DFT results

LAK on r2SCAN geometries gives an O atom (bonded to 1 In and 3 Zn; 3.04 Å from the defect) at interstitial H (charge -1; as H on metal; nearest metals Zn at 1.7 Å, In at 2.1 Å, Zn at 2.9 Å, In at 2.9 Å and Ga at 3.3 Å) in low-density a-InGaZnO4 model with ρ = 4.75 g·cm⁻³ (remark: such values missed their lab check; a learned potential made the glass; usually not the lowest form at this charge) a quadrupole coupling C_Q of ¹⁷O of 3.61 MHz.